Simulation summary

harmonic transition-state theory on RPBE//rev-vdW-DF2 gives the reaction N2H4* → NH2NH* + H* on Rh(111) precovered with 3.0 PF3 per nm² (1.01 nm² cell) (remark: any barrier to entering the layer is left out) a log10 of the reactive sticking coefficient at 300 °C, neglecting site blocking by the layer of -5.7. r2SCAN on PBEsol geometries gives randomly placed Hf atoms on W sites in W (Im-3m) (12.0 per 100 lattice sites) a density of states at the Fermi level of 0.37 states/(eV atom). HISS predicts that Mn_Zr in monoclinic ZrO2 (P2_1/c) (μ_tot(q = -1) = 4 μB, μ_tot(q = -2) = 5 μB) (remark: the host also self-traps holes; such barriers missed their lab check, and real ones can be far lower) has a non-radiative hole-capture barrier by Marcus theory, starting from charge state -2 of 0.29 eV. HSE06 ΔSCF on r2SCAN+rVV10 geometries gives an F atom (in C5H2F6O2; bonded to C; F-C 1.33 Å; one of 3 alike) of reacted hexafluoroacetylacetone (enol) (inserted into a surface Si-Si bond) on Si(100)-(2×1), with one F on each dimer atom (coverage 0.85 per nm²) (remark: not checked against measurements; other products may be lower) a ΔEB(F 1s) vs. F bonded to C in gas-phase Hhfac, mean of 3 alike atoms of -0.83 eV. HISS predicts that Si_Al in θ-Al2O3 (Al site surrounded by 4 O atoms averaging 1.77 Å away, m_tot(q = 0) = 1 μB, m_tot(q = -1) = 0 μB) (remark: one charge is never the lowest (negative U)) has a mass-weighted atomic displacement between the relaxed 0 and -1 charge states of 1.70 amu^½ Å and a largest atom displacement on changing charge state, 0/-1 of 0.15 Å. DFT-r2SCAN predicts that Cr on Ti's site in rutile TiO2 (P42/mnm) (net spin 0 μB at charge +2 and 1 μB at charge +1) (remark: depends on the cell's size) has a mass-weighted atomic displacement between the relaxed +2 and +1 charge states of 3.30 amu^½ Å and a largest atom displacement on changing charge state, +2/+1 of 0.18 Å. DFT-HSE06 gives H_i at the SiO2/GaN interface for both polarities of GaN (1.5 Å into the amorphous SiO2 from interface 1, the Ga face, (0001), of GaN against SiO2, bonded to 1 O at charge +1, bonded to 1 Ga at charge -1) (remark: one site in one model; the H stays a proton, with its electrons on the stack's own atoms; this method missed its lab check) an isotropic 69Ga hyperfine parameter at the most spin-polarized atom in charge state 0 of 3256.9 MHz. DFT-HSE06 gives interstitial O atom in the vicinity of the a-HfO2/a-InGa3Zn2O8 interface (3.1 Å from interface 1 in a-HfO2, coordinated by 1 Hf and 2 O in the +2 charge state and by 4 Hf in the -2 charge state) (remark: one site in one model; the defect moves or rebonds away from this site; its depth differs with its charge) a total spin magnetic moment (q = -2) of 0.00 μ_B, a distance from the O atom to its nearest bonded neighbor, Hf, in the -2 charge state of 2.091 Å and an intrinsic atomic orbital (IAO) partial charge of O in charge state -2 of -0.72 e. binary-encounter-Bethe (BEB) theory on G0W0 levels//ωB97X-D3(BJ) predicts that gaseous Sc(NH2)(OEt)2 (name: amidodiethoxoscandium) (remark: not checked against measurements) has a peak total electron-impact ionisation cross-section of 22.6 Å² and a peak position of the electron-impact ionization cross section of 78 eV. optB86b-vdW on r2SCAN geometries predicts that Zr in solid solution in cubic Ni3Si (Pm-3m) (rich limits from the elemental reference phases or the onset of spontaneous vacancy formation, neglecting secondary compound phases) (remark: the same calculation in r2SCAN missed its lab check) has an equilibrium Ea for Ni-vacancy-assisted diffusion from the ground-state site, Ni-rich of 4.15 eV and a Si-rich equilibrium activation enthalpy of diffusion via V_Ni, with its most stable site as the zero of energy of 1.52 eV. RPBE on r2SCAN geometries gives Au diffusion via vacancies in tetragonal TiTaN2 (I4_1/amd) (ordered compound, not a random alloy, X_N–V_N pair (X = migrating atom)) (remark: the same calculation in r2SCAN missed its lab check) an activation energy of diffusion at a fixed vacancy concentration of 2.12 eV. rev-vdW-DF2 gives an ordered monolayer of the thiol C4H10S (R-SH → RS* + H*, R = butyl, H* on a surface anion) on bare tetragonal SrTiO3(001), TiO2-ended (3.3 molecules per square nanometre, with 1 in the computational cell) (remark: this kind of calculation missed its lab check; such tilts were far too large) a polar angle of the tail axis measured from the substrate normal of 42 degrees. HISS predicts that W on Ga's site near the interface of amorphous Al2O3 on β-Ga2O3(-201) (interface 1, 0.3 Å deep in β-Ga2O3) (remark: one site in one model; one charge is only metastable) has a (+1/0) charge transition level above the VBM of β-Ga2O3 of 5.58 eV. DFT-r2SCAN gives the Al_Ga–Li_Zn complex in monoclinic InGaZnO4 (P2/m) (ordered cation arrangement, net magnetization 1 μB (q = 0), 0 μB (q = -1)) (remark: the pair isn't bound at some charges; depends on the cell's size; this method missed its lab check) a (0/-) defect level above the top of the valence band of 0.09 eV and a (0/-) defect level below the bottom of the conduction band of 1.70 eV. PBE0-D3(BJ)//ωB97X-D3(BJ) predicts that the reactant complex of the gas-phase reaction HfCpCl3 + Si(NH2)(OSiH3)3 → Hf(NHSi(OSiH3)3)CpCl2 + HCl (singlet; second reactant: a molecular model of an amino group on oxide; surface modeled: silicon oxynitride) (remark: not checked against measurements) has an enthalpy relative to the separated reactants at 298 K of -87.2 kJ mol⁻¹. DFT-r2SCAN gives a Zn atom (bonded to 4 O at 1.94 to 2.05 Å) in gallium zinc oxide (amorphous, 1 Ga per 2 Zn) (quenched structure 5, no defects) (remark: such values missed their lab check; a learned potential made the glass) a nuclear quadrupole coupling constant C_Q of ⁶⁷Zn of 28.8 MHz and a quadrupolar asymmetry parameter ηQ of 0.37.